Calculations on orthorhombic LaBS3 (Pna2_1) with r2SCAN yield a largest shear thickness coupling k2 of 3.0 %, a largest clamped film e31f of 0.37 C/m² and a largest harvesting figure of 1.2 GPa.

With HSE06 + spin-orbit coupling, we obtain for mobile holes (h⁺) in orthorhombic ZrSnTe4 (Cmc2_1) a Seebeck coefficient at 900 K (doping 1e+18 per cm³) of 101 μV/K, a Seebeck coefficient at 900 K (doping 1e+19 per cm³) of 276 μV/K, a Seebeck coefficient at 900 K (doping 1e+20 per cm³) of 159 μV/K and a Seebeck coefficient at 900 K (doping 1e+21 per cm³) of 64 μV/K.

With r2SCAN, we obtain for LaBiCu2O2S2 (P4mm) a rms displacement along one axis at 0 K (La) of 0.033 Å, a rms displacement along one axis at 0 K (Bi) of 0.032 Å, a rms displacement along one axis at 0 K (Cu) of 0.061 Å, a rms displacement along one axis at 0 K (O) of 0.056 Å and a rms displacement along one axis at 0 K (S) of 0.053 Å.

Calculations on n-type conduction in orthorhombic zinc oxysulphate (Cmcm) with r²SCAN + spin-orbit coupling yield a Seebeck coefficient at 600 K (doping 1e+18 per cm³) of -482 μV/K, a Seebeck coefficient at 600 K (doping 1e+19 per cm³) of -286 μV/K and a Seebeck coefficient at 600 K (doping 1e+20 per cm³) of -116 μV/K.

With HSE06 + spin-orbit coupling, we obtain for n-type conduction in orthorhombic ordered AgGe0.5Si0.5Te2 (Fmm2) a highest power factor over relaxation time (300 K) of 12 ×10¹⁰ W/(m K² s), a highest power factor over relaxation time (600 K) of 42 ×10¹⁰ W/(m K² s) and a highest power factor over relaxation time (900 K) of 75 ×10¹⁰ W/(m K² s).

Calculations on InAsS (P21/m) with r²SCAN+rVV10 (remark: without LO-TO splitting) yield a highest zone-center phonon frequency of 290 cm⁻¹.

Calculations on tetragonal hexalithium disilicate (P-42_1m) with r2SCAN yield a highest phonon frequency of 1073 cm-1, a highest longitudinal phonon frequency at gamma of 1073 cm-1, a mean phonon frequency of 466 cm-1, a Debye temperature of the mean phonon frequency of 893 K, a widest phonon gap of 144 cm-1 and a zero point energy of 86.6 meV/atom.

Calculations on Ba2LaPaO6 (P21/c) with r2SCAN yield a rms displacement along one axis at 298 K (Ba) of 0.096 Å, a rms displacement along one axis at 298 K (La) of 0.073 Å, a rms displacement along one axis at 298 K (Pa) of 0.062 Å and a rms displacement along one axis at 298 K (O) of 0.115 Å.